When the (0001) surface of Ti15S28 (P321) is calculated with r²SCAN+rVV10, the specific surface energy is 0.15 J m⁻².